First-principles data

hydroxylated monoclinic HfO2(-111) with terminal and bridging OH densities of 2.3 and 2.3 nm⁻² respectively, band of the bend of OH bonded to two Hf (mixed with the Hf-O stretch of OH bonded to two Hf; the 5th highest in wavenumber of 5 such; one mode per cell) at the reacting site after the step O-HfCl3* + H2O → O-HfCl2(OH)* + HCl (earlier: HfCl4 binds at O-H and loses Cl as HCl), 1.3 nm² cell | PBEsol (remark: such values missed their lab check in r2SCAN+rVV10; the product may have lower forms) | harm. freq.: 464 cm-1